DFT results

Compound  Symmetry  Case  Functional  Remark  Result
AlBP$_{2}$  No. 115  +3% shear strain between [110] and [001]  DFT-PBEsol  -  average distance from each atom to its closest neighbor 2.101 Å; shortest Al nearest-neighbour distance 2.306 Å; maximum first-shell Al–neighbour separation r$_{max}$ 2.326 Å
Cd$_{2}$SeTe$_{2}$Zn  No. 44  -  HSE06@PBE  -  theoretical energy band gap 1.49 eV
Na$_{2}$O$_{2}$Pb  No. 19  -  DFT-PBEsol  -  incompressibility 29 GPa
Se$_{2}$V  -  freestanding sheet, +0.8% biaxial strain in its plane  SevenNet-0 (machine-learned potential)  not the ground state  lowest optical-branch frequency at the BZ center (negative for an imaginary mode) 115.5 cm-1